Calculated properties

Formula & Case & Theory & Remark & Dopant scattering potential for holes (rms matrix element times cell volume, between states 0.72 Å⁻¹ apart and 0.22 eV from the band edge) [eV Å³] \\
\hline
AlSb (F-43m) with a substitutional zinc concentration of 1.1×10²¹ cm⁻³ (6.25% of the aluminum sublattice) & ordered neutral dopants, r2SCAN+rVV10 lattice parameters of the pristine host, spin-orbit coupling neglected & LAK on r2SCAN geometries & not checked against measurements & 92 \\